First-principles data

formula	symmetry	case	functional	result	measured
orthorhombic CdLi2GeS4	Pmn21	-	r2SCAN+rVV10	phonon thermal conductivity κph in the direction where it is highest, from the Boltzmann equation with r2SCAN at 300 K 6.16 W/m-K	-
tetragonal ZrGe2O6	P42/mnm	temperature: 300	r2SCAN+rVV10	phonon thermal conductivity κph in the direction where it is highest, from the Boltzmann equation with r2SCAN at 300 K 11.06 W/m-K; mean κ_lat at 300 K with no phonon–isotope scattering (r2SCAN phonon BTE) 9.98 W/m-K; four-phonon scattering fraction for heat-carrying modes at 300 K from the Boltzmann transport equation with r2SCAN 5.0 %; cutoff MFP giving half of the total lattice thermal conductivity at 300 K by the BTE with the r2SCAN meta-GGA 14.2 nm; BTE-calculated LTC along the a axis at 300 K using r2SCAN 9.10 W/m-K; BTE-calculated b-direction phonon thermal conductivity κph at 300 K in r2SCAN 9.10 W/m-K	-
rhombohedral WSc6O12	R-3	-	Boltzmann equation in r2SCAN	relative coherence contribution to the lattice thermal conductivity at 300 K (BTE, r2SCAN) 14.00 %; ratio of maximum to minimum directional lattice thermal conductivity at 300 K from the Boltzmann transport equation with the r2SCAN functional 1.33; lattice contribution to the thermal conductivity along the least conducting axis at 300 K, calculated by solving the BTE with the r²SCAN functional 5.33 W/m-K; average frequency-normalised phonon linewidth at 300 K (Boltzmann transport, r2SCAN) 2.60 %; mean phonon thermal conductivity at 300 K calculated with the r2SCAN functional 5.92 W/m-K	-
orthorhombic InCuTeS	I212121	-	r2SCAN+rVV10	compression modulus 62 GPa	-
Ba5V3O13	P63/m	-	HSE06, on the structure from r2SCAN	optical permittivity ε_opt 3.17	-
monoclinic CsSbSe2	P21/c	(010)-oriented surface	r2SCAN+rVV10	surface energy per unit area 0.30 J/m^2	-
tetragonal CdMoTeO6 (cadmium telluromolybdate)	P-421m	-	r2SCAN+D4	density 5.69 g/cm^3; formation energy ΔEcp relative to the most competing phases 1 meV atom⁻¹	density 5.59 g/cm³ (tetragonal, directly measured density)
hexagonal CoZr6Sb2	P-62m	-	Ziman's formula (on r2SCAN's electron-phonon coupling, with PBEsol's spin-orbit correction)	(1/ρ)(dρ/dT) of the phonon-limited resistivity at 300 K in r2SCAN with any SOC correction 0.355 % per K	-
cubic Mo2MgO4	Fd-3m	-	r2SCAN+U	cell volume per atom 12.1 Å^3/atom	-
SrLaMnSbO6	Pc	-	HSE06, on the structure from r2SCAN+U, of the electrons alone, at long wavelengths	n (HSE06) 2.006; HSE06 birefringence 0.018	-
orthorhombic Al6Pd5	Immm	(100)-oriented surface	r2SCAN	surface energy per unit area 1.38 J/m^2	-
rhombohedral Ti5Si2N3	R-3m	-	phonons alone in r2SCAN, at 300 K	r2SCAN electron mean free path at 300 K, including any spin-orbit correction 5.9 nm; r2SCAN electron-phonon resistivity at 300 K, SOC-corrected where applicable 31.80 uOhm cm	-